Compound & Space group & Method & Formation energy [eV per atom] \\
\hline
tetragonal Pd2 Zr1 & I4/mmm & r²SCAN+D3(BJ)-ATM & -0.79 \\